Ga2AlP3 (space group I-4m2), +2% biaxial strain in the (001) plane
functional: DFT (r2SCAN)
strain normal to the (001) plane: -1.824 %